{"formula": "AlCpI2 adsorbed on Al-terminated Al3Ti(110)", "xc": "rev-vdW-DF2", "remark": "some starts fell apart, so it may be short-lived", "change in zero-point vibrational energy (ZPVE) upon adsorption [eV]": -0.02, "adsorbate net charge from Bader charge analysis [e]": -1.26, "work function change upon adsorption at one adsorbate per 1.4 nm² [eV]": 0.00, "highest unscaled harmonic adsorbate frequency ω_max [cm-1]": 3131}
{"formula": "gaseous InMe(PH3)", "case": "name: methyl(phosphine)indium", "xc": "ωB97M-V//ωB97X-D3(BJ)", "cation relaxation energy (E_relaxed − E_neutral geometry) [eV]": -0.34}
{"formula": "wurtzite Al0.75Sc0.25N doped with 8.33% Y on the cation sites", "case": "ε = -2% (biaxial), (0001) film, Al32Sc12Y4N48 SQS supercell, collective wurtzite-to-wurtzite inversion via the layered-hexagonal geometry", "xc": "HSE06 on r2SCAN+rVV10 geometries", "remark": "not checked against measurements", "ferroelectric switching barrier [meV per formula unit]": 412.7}
{"formula": "Mo in place of one Si atom 5.4 Å below the Si-terminated C49-TiSi2(021) surface", "case": "axes a < c < b", "xc": "rev-vdW-DF2", "remark": "this method missed its lab check on pure metals; the real surface would probably be partly covered by its own adatoms", "Mo_Si defect formation energy with chemical potentials from solid Mo and solid Si [eV]": 1.52}